Computed values

According to PBEsol ΔSCF on r2SCAN+rVV10 geometries, a surface Ga atom (bonded to 3 O, and to O of the adsorbate; 2.0 Å below the adsorbate-free surface's top heavy atom) beside reacted MoO2Cl2 (split into ClMoO2 (on Ga and O) and Cl (on Zn)) on clean amorphous InGaZnO4 surface (coverage 0.86 per nm²) (remark: its lab check passed, but had no case like this; one small patch, and a learned potential made the glass; other products may be lower) has a gallium 2p3/2 core-electron binding energy shift (ΔCEBE) from the same level in the substrate of 0.63 eV.